DFT results

| Crystal | Method | Remark | Result |
|---|---|---|---|
| Al₀.₁₂₅Ga₀.₈₇₅N–Al₀.₆₈₇₅Ga₀.₃₁₂₅N heterointerface on a (0001) GaN substrate | HSE06 + spin-orbit coupling | this method failed a lab check: barrier for holes | hole barrier from the first layer into the second 0.298 eV |
| monoclinic Ta₂O₅(100) with a hexagonal C(0001) overlayer | r²SCAN+rVV10 with HSE06 band edges | this method failed a lab check: a barrier's change between two metals on one substrate | electron barrier 0.385 eV; hole barrier 4.30 eV |
| emplectite BiCuS₂(001) with a hexagonal C(0001) overlayer | r²SCAN+rVV10 with HSE06 band edges | this method failed a lab check: a barrier's change between two metals on one substrate | electron barrier -0.139 eV; hole barrier 1.34 eV |
| vertical HfNBr/MoSe₂ heterostructure of monolayers | r²SCAN+rVV10 with HSE06 band edges | - | electron barrier from the lower sheet into the upper -0.204 eV |
| P42/mnm CrO2(101) on P-3c1 Mg4Ta2O9(0001) | r²SCAN+rVV10 | this method failed a lab check: work of separation | work of separation 0.918 J/m² |
| InP–Hg₀.₅Cd₀.₅S₀.₈₁₂₅Te₀.₁₈₇₅ heterointerface on a (110) InP substrate | HSE06 + spin-orbit coupling | - | hole barrier from the first layer into the second 0.0489 eV; theoretical first layer's gap 1.38 eV; theoretical second layer's gap 0.822 eV |
| vertical CH/Bi₂Te₃ heterostructure of monolayers | HSE06 with r²SCAN's spin-orbit shift | - | theoretical upper sheet's gap 4.32 eV |
| vertical InOBr/In2Se3-down heterostructure of monolayers | r²SCAN+rVV10 | - | binding energy 9.98 meV/Å²; spacing 3.48 Å; interface dipole -0.00167 eV |